Computed values

r2SCAN meta-GGA run on Hf-doped In₂O₃ (Ia-3, 4.8×10²⁰ cm⁻³, 1.56% of In sites substituted), periodic array of neutral dopants, site beside 6 O, at the undoped r2SCAN lattice, site symmetry 2, no spin-orbit coupling (remark: not checked against measurements; another form is close in energy, and other methods may prefer it) finished: EF − EC (undoped host with the same number of electrons in jellium) = 0.846 eV
rev-vdW-DF2 run on Si/Ti-terminated TiSi(210) with one Si atom 3.4 Å below the surface replaced by Ru, axes b < c < a (remark: this method missed its lab check on pure metals) finished: substitution energy E_sub (Ru on the Si site, elemental solid reference states) = 1.39 eV, solute segregation energy (zero at the corresponding site 5.0 Å deep, negative where this site is more stable) = -0.14 eV
RPBE ΔSCF on r2SCAN+rVV10 geometries run on Ru(0001) fully covered with fcc-site H, Cl atom (bonded to Al; one of 2 alike) of intact adsorbed AlMeCl2, coverage 0.99 per nm² (remark: not checked against measurements) finished: core-level Cl 2p3/2 binding-energy shift (relative to Cl bonded to Al in gaseous AlMeCl2, after adding the adsorbate-free surface's work function) = -2.93 eV
DD-PBE0 on r2SCAN geometries run on an extra Ir atom in amorphous GeO2, Fermi level at mid-gap (remark: not checked against measurements; a learned potential made the glass) finished: equilibrium charge state = 1 e
PBE0-D3(BJ)/SMD//B3LYP-D4 run on attack of F⁻(aq) that cleaves the Ti–O linkage in TiF₃–OSi(OH)₃ (a molecular model of titanium silicate), 3 further explicit waters, etchant at 1 mol/L, an alternative to the lowest path found, a path on which the metal first binds the new group (remark: this method missed its lab check; the vibrations don't confirm a saddle; the metal has fewer neighbors than in many solids, so may react far more easily than its film; the metal may hold too few waters; ωB97M-V's barriers on metals are below measured ones; forms with a further bridge, which can be much lower, were left out) finished: effective activation Gibbs energy at 25 °C (maximum rise above the lowest preceding minimum, reactants included) = 44.8 kJ mol⁻¹
HSE06 hybrid DFT run on beta-Ga2O3 in C2/m, Se on O's site, on the O site with 4 Ga neighbours at a mean 2.01 Å, net spin 0 μB at charge +6 and 1 μB at charge +5 (remark: it has rearranged away from the named sites; one charge is never the lowest (negative U); an unsure charge correction; the host also self-traps holes; from an extrapolated curve; such barriers missed their lab check, and real ones can be far lower) finished: Marcus hole-capture barrier, q = +5 = 0.08 eV
optB86b-vdW on r2SCAN geometries run on W2C in P-31m, Re migration by the vacancy mechanism, on W's site, paired with a vacancy of W (remark: not checked against measurements; activation energies built on it missed their lab check) finished: migration energy along [001] = 2.69 eV, upper limit on the migration energy for diffusion in all three dimensions = 2.99 eV, highest saddle-point energy for solute jumps, relative to the most stable solute–vacancy pair = 2.68 eV
rev-vdW-DF2 run on amorphous SiO2 with 4.1 OH per nm², band of the Si-O stretch of OH bonded to Si (mixed with the bend of OH bonded to Si; motion of the slab's own bonds; the higher in wavenumber of 2 such; one mode per cell) at the reacting site after the step O-H* + O-SiMe2(NMe2)* → (O)2SiMe2* + HNMe2 (earlier: SiMe2(NMe2)2 binds at O-H and loses NMe2 as HNMe2), 1.5 nm² cell (remark: such values missed their lab check in r2SCAN+rVV10; one small patch, and a learned potential made the glass; the product may have lower forms) finished: harmonic frequency = 1037 cm-1